formula, space group, case, theory, remark, dNN(Li–N) at q = 0 [Å], displacement of Li from the lattice site in charge state 0 [Å], dNN(Li–N) at q = -1 [Å], displacement of Li from the lattice site in charge state -1 [Å], dNN(Li–N) at q = -2 [Å], displacement of Li from the lattice site in charge state -2 [Å]
ScAl7N8, "Cm, #8", "lithium on the aluminum site, chemically ordered alloy, 2a site, 4 N neighbors, mean bond length 1.91 Å", DD-RSH-CAM, this charge state isn't settled, 1.97, 0.24, 2.02, 0.17, 2.01, 0.02